Simulation summary

* V2TiC2 (R-3m): PBEsol+DMFT theoretical energy gap 0.00 eV
* AgCrHf (P4/nmm): optB88-vdW theoretical energy gap 0.00 eV
* Pt2TiS2Se4 (P3m1), -1% (0001) biaxial strain: optB88-vdW theoretical energy gap 0.00 eV
* Cd3MgTe3Se (Pm): HSE theoretical energy gap 1.68 eV
* CuV3Ta2 (R-3m): DFT-LDA theoretical energy gap 0.00 eV
* SbScS2Te (Cm): PBE0 theoretical energy gap 1.99 eV
* SnTl2CaSe4 (I-42m): HSE theoretical energy gap 1.41 eV
* SnTi2Sr3O9 (P-3m1), uniaxial strain ε = -1.2% along [11-20]: GGA-PBEsol theoretical energy gap 2.60 eV
* GaBP2 (P-4m2), at 8 GPa: DFT-LDA theoretical energy gap 0.00 eV
* zinc blende nickel mononitride, same cell size and shape as MnN: PBEsol+DMFT theoretical energy gap 0.00 eV
* wurtzite magnesium selenide, -4.5% (10-10) biaxial strain: MN12-SX theoretical energy gap 3.70 eV; vs experimental value: unstrained MgSe (zincblende, F-43m): band gap = 4.0 eV
* Al5PAsSb3 (Imm2), at 3 GPa: DSH theoretical energy gap 1.67 eV
* CdBeGe2As4 (I-42m), same cell size and shape as BeZnGe2As4: HSE theoretical energy gap 0.35 eV
* BiMgCsBr6 (P312): HSE theoretical energy gap 4.34 eV
* ZnPtHf4 (Cmmm): HISS theoretical energy gap 0.00 eV
* AlIn3P2AsSb (P1), +1% uniaxial strain along [010]: TASK theoretical energy gap 1.50 eV
* Ga4Al3PAs6 (R3m), +3% uniaxial strain along [0001]: r²SCAN theoretical energy gap 1.23 eV
* Li3NaTe2 (P-4m2): HSEsol theoretical energy gap 3.24 eV
* Cu2Pt (Fm-3m), same cell size and shape as PtAl2: HSE theoretical energy gap 0.00 eV
* TiZr4HfN6 (P4mm): HSE theoretical energy gap 0.00 eV
* Rh2Sb (Fm-3m): BEEF-vdW theoretical energy gap 0.00 eV
* AuPt6As (Fm-3m), same cell size and shape as Pt6AuSb: HISS theoretical energy gap 0.00 eV
* KZnP (P63/mmc): PBEsol+D3 theoretical energy gap 0.94 eV
* wurtzite zinc monoxide (P6_3mc), -2.4% (10-10) biaxial strain: r2SCAN+D4 theoretical energy gap 1.23 eV; vs experimental value: unstrained ZnO (P63mc): band gap = 3.35 eV (300 K)
* RuIr2MnV2 (I4mm): HSE theoretical energy gap 0.00 eV
* TiVSiGe3 (C2): rev-vdW-DF2 theoretical energy gap 0.00 eV
* potassium metagallate (P6_3/mmc), same cell size and shape as KScO2: SCAN+rVV10 theoretical energy gap 2.84 eV
* Se (C2/m), at 1 GPa: HSE06+D3(BJ) (remark: doubtful: it relaxed to a cell whose proportions differ from the given one's by over 8%) theoretical energy gap 0.00 eV; vs experimental value: Se (grey (trigonal), P3121) at ambient pressure: band gap = 1.8 eV
* ZnAgCa2 (P4/mmm): HSEsol theoretical energy gap 0.00 eV
* LaZn3 (P63/mmc), on the lattice of LaAl3: HISS theoretical energy gap 0.00 eV
* TiSc2N3 (Immm): r2SCAN+SOC theoretical energy gap 0.00 eV
* KNa2Au3Sb2 (R-3m): HSE theoretical energy gap 0.53 eV